Calculated properties

Q: What does DFT-r2SCAN give for Ba₂MgB₂S₆ (C2/m)?
A: The B/G ratio is 2.38, the vl is 4.51 km s⁻¹, the transverse sound velocity is 2.34 km s⁻¹, the average sound velocity is 2.62 km s⁻¹, the TD is 276 K and the minimum lattice thermal conductivity κ_min is 0.64 W/mK.

Task: estimate the DFT-r2SCAN result for Ca₂Ir₂Zn₃Sn (Cm) (remark: metallic, and in good metals electrons carry most of the heat).
Answer: B/G ratio 2.33, vl 3.44 km s⁻¹, transverse sound velocity 1.80 km s⁻¹, average sound velocity 2.01 km s⁻¹, TD 221 K and minimum lattice thermal conductivity κ_min 0.53 W/mK